Simulation summary

MoNiAs (P-62m) / DFT (PBE) / mean atomic volume: 13.7 A^3/atom
PbBiTe2Br (R-3m) / r²SCAN+rVV10 / mean atomic volume: 35.3 A^3/atom
Ba2BiNbO6 (R-3) / DFT (r2SCAN) / mean atomic volume: 15.8 A^3/atom
Sc4Ru3Cu4Zn7 (P4/mmm), no spin / DFT (r2SCAN) / mean atomic volume: 14.9 A^3/atom